Formula & Case & Method & Remark & Result \\
\hline
AlCl3* on Ru(0001) & - & detailed balance with unit sticking on rev-vdW-DF2 & this method missed its lab check on binding energies; some starts fell apart, so it may be short-lived & log10(k$_{d}$/s⁻¹) for desorption at 200 °C -7.7; log10(k$_{d}$/s⁻¹) for desorption at 300 °C -3.6; log10(k$_{d}$/s⁻¹) for desorption at 400 °C -0.7 \\
aqueous cleavage of the Si-O bond of Si(OH)2-O in the ring Si(OH)2O(SiH2O)2 (a cluster model of strained SiO2) by acid hydrolysis with H3O⁺ & 3 further explicit waters, etchant at 1 mol/L, associative path & ωB97M-V/SMD//B3LYP-D4 & this method missed its lab check; in ωB97M-V/SMD it lies below a neighboring minimum, so is no barrier from that side; probably too high, as the hydronium must stay beside the bond & relative Gibbs energy of TS1 (Si-O formation, 25 °C, separated reactants taken as zero) 69.5 kJ mol⁻¹; ΔG(separated reactants → TS2) at 25 °C (H transfer) 91.0 kJ mol⁻¹; Gibbs free energy of TS3 (Si-O bond cleavage and H transfer) relative to the separated reactants at 25 °C 91.1 kJ mol⁻¹ \\
interstitial H near the interface of pseudomorphic Si0.75Ge0.25 on Si(001) & 4.1 Å into the Si0.75Ge0.25 from interface 1, bonded to 1 Ge + 1 Si at charge +1, bonded to 1 Si at charge -1, Fermi level at the VBM of Si0.75Ge0.25, against H2 molecules & HSE06 & one site in one model; not checked against measurements & formation energy of the defect with charge q = +1 1.10 eV; formation energy of the defect with charge q = 0 1.77 eV; formation energy of the defect with charge q = -1 2.03 eV \\
pseudomorphic Os on Mo(110) & - & PBEsol & the same calculation in r2SCAN+rVV10 missed its lab check on wetting & ΔE$_{f}$ (ML 1) per atom vs. unstrained bulk metal, negative for wetting 0.31 eV; incremental formation energy per atom of layer 2 vs. unstrained bulk metal 0.59 eV; incremental formation energy per atom of layer 3 vs. unstrained bulk metal 0.42 eV; change in surface energy on adding the first monolayer, relative to the bulk metal 0.72 J m-2; E$_{b}$(1 ML) = (E$_{slab}$ + N E$_{atom}$ − E$_{ML}$/slab)/N 9.15 eV; energy per film atom to move the first monolayer from on top of the substrate to just below its top layer 0.28 eV \\